First-principles data

ωB97M-V/SMD//B3LYP-D4 run on Ge-Si bond oxidation in an aqueous medium with HO2⁻ as the oxidant (SiGe represented by a Ge(SiH3)(OH)2-SiH3 cluster), without extra explicit H₂O, c(etchant) = 1 mol/L, stepwise oxidation route (remark: this method missed its lab check; with so few waters the separated reactants lie too high, so the etchant seems too reactive) finished: Gibbs energy of the first transition state relative to the separated reactants (Si-O forms, 25 °C) = 1.5 kJ/mol
ωB97M-V/SMD//B3LYP-D4 run on SiF3-N(SiH3)2 + H2O reaction in aqueous solution (Si–N cleavage, silicon nitride cluster model), 1 extra explicit H2O, pure water, associative mechanism (remark: this method missed its lab check; the vibrations don't confirm a saddle) finished: Gibbs energy of the first transition state relative to the separated reactants (Si-O forms, 25 °C) = 26.1 kJ/mol